First-principles data

With SevenNet-0 (machine-learned potential), we obtain for CaF5Pd (space group Immm, no. 71) (remark: doubtful: it relaxed to a cell whose proportions differ from the given one's by over 8%) a formation energy of -2.34 eV/atom.
With DFT-r2SCAN, we obtain for L12 Fe3Ge a magnetic moment of 1.96 μB/atom. Measurements on it find a saturation moment per atom of 1.65 μB (cubic).
Calculations on AlAs2Ga2N (space group Imm2, no. 44) with DFT-r2SCAN yield a density of 5.060 g/cm³, a mean distance to the nearest neighbour of 2.217 Å, a lattice constant a of 3.703 Å, a lattice constant b of 3.781 Å, a lattice constant c of 15.48 Å and a mean distance from the Al site to its 2 nearest neighbours of 2.016 Å.
Calculations on PtRhScSn (space group I-4m2, no. 119) with DFT-PBEsol yield a formation energy of -0.91 eV/atom.
With mBEEF, we obtain for Heusler FeCo2Ge (space group Fm-3m) (-1% biaxial strain in the (001) plane) a volume of 11.4 Å³/atom.
Calculations on C3CrTaW2 (space group R3m, no. 160) (in the unit cell of TaNbW2C3) with DFT-r2SCAN yield a density of states within about 0.2 eV of the Fermi level of 0.645 states/eV per atom.
With DFT-PBEsol, we obtain for Mn3AlB4 (space group Pmmm) a magnetic moment of 0.26 μB/atom.
Calculations on MgPSbSn (space group I2_12_12_1, no. 24) with PET-OMat-S (machine-learned potential) yield a bulk modulus of 42 GPa.
Calculations on As2In3Sb (space group P31m, no. 157) with PET-OMat-S+D3(BJ) (machine-learned potential) yield a formation energy of -0.11 eV/atom.
With r2SCAN+D3(BJ), we obtain for beta-vanadium pentoxide (space group P2_1/m, no. 11) (biaxial ε_∥ = -1%, (001) plane) (remark: doubtful) a hole mass (harmonic mean over directions) of 2.555 m_e.
With PBEsol+DMFT, we obtain for Cs2CrF2I4 (space group I4/mmm) a largest lasting moment of a d shell in the paramagnet of 3.274 μB and a largest instantaneous moment of a d shell of 3.456 μB.
With DFT-PBEsol, we obtain for RuPtAg2Al4 (space group P4mm) a density of 8.728 g/cm³, a mean distance to the nearest neighbour of 2.634 Å, a lattice constant a of 3.106 Å, a lattice constant c of 12.22 Å and a mean distance from the Ru site to its 8 nearest neighbours of 2.577 Å.
With PET-OMAD-S (machine-learned potential), we obtain for Al2Ge2Sr3 (space group Immm, no. 71) (-2.25% biaxial strain in (100), no Poisson relaxation) an energy relative to the unstrained cell of 8.740 meV/atom and a mean in-plane stress, positive in tension of -2.374 GPa.
Calculations on CoFe (space group P-3m1) with DFT-r2SCAN yield a density of states within about 0.4 eV of the Fermi level of 0.460 states/eV per atom, a spin polarisation near the Fermi level of -42.22 %, a shear modulus (Hill average) of 117.9 GPa, a Young's modulus (Hill average) of 295.8 GPa, an elastic constant C11 of 374.3 GPa and an elastic constant C12 of 121.0 GPa.
Calculations on SSn2Te (space group P4/mmm, no. 123) (in the unit cell of Pb2STe) with DFT-HSE06 yield a calculated smallest direct gap of 0.253 eV.
Calculations on SnU (space group R-3m, no. 166) (+0.8% [0001] uniaxial strain) with DFT-PBEsol yield a volume of 22.8 Å³/atom.
Calculations on AuMgSb (space group F-43m, no. 216) (biaxial ε_∥ = -1%, (001) plane) with DFT-PBEsol yield a density of states within about 0.2 eV of the Fermi level of 0.179 states/eV per atom, a mean Fermi velocity of 6.974 10⁵ m/s, an energy relative to the unstrained cell of 1.311 meV/atom and a mean in-plane stress, positive in tension of -0.907 GPa.
With DFT-PBEsol, we obtain for Ge3Sn2S3Te2 (space group Cm) a density of 5.600 g/cm³, a mean distance to the nearest neighbour of 2.651 Å, a lattice constant a of 7.168 Å, a lattice constant b of 4.045 Å, a lattice constant c of 16.62 Å and a β of the conventional cell of 96.94 °.
With LAK, we obtain for PbS5Sr4 (space group I4/mmm, no. 139) (remark: doubtful: it includes the strain energy of another functional's geometry) a formation energy of -2.15 eV/atom.
With SevenNet-0+D3(BJ) (machine-learned potential), we obtain for C22H15I2O6P (space group P1, no. 1) a bulk modulus of 13 GPa.
With DFT-PBEsol, we obtain for AlCrF6 (space group Fm-3m, no. 225) a largest spin moment on one atom of 2.484 μB.
Calculations on Ca2CoNi3P4 (space group P-4m2) with DFT (LDA) (remark: doubtful: the smearing may have much effect on the result) yield a magnetic moment of 0.00 μB/atom.
Calculations on Cs2KHfOF5 (space group I4mm) with DFT-HSE06 yield an elastic constant C33 of 57.32 GPa, an elastic constant C44 of 15.08 GPa, a Poisson's ratio (Hill average) of 0.279, a longitudinal speed of sound in a polycrystal of 3.363 km/s, a transverse speed of sound in a polycrystal of 1.862 km/s and an elastic Debye temperature of 226.4 K.
With PET-OMAD-S (machine-learned potential), we obtain for Hg4SeTe4Zn (space group I-4m2, no. 119) a formation energy of -0.19 eV/atom.